HSE06+D3(BJ) predicts that C₂H₅Cl in P2₁/c (under 3 GPa pressure) has a computed band gap of 7.17 eV.

PET-OMat-S (machine-learned potential) predicts that MgPb₂Sn₂Te₅ in R-3m (remark: without LO-TO splitting) has a top optical phonon of 202 cm⁻¹.

OFR2 predicts that Ru₄TiW₃ in I4/mmm has a density of states within about 0.2 eV of the Fermi level of 0.751 states/eV per atom.

TPSS gives AgNiPd₄Sn₂ in P4/nmm a density of states within about 0.4 eV of the Fermi level of 0.565 states/eV per atom.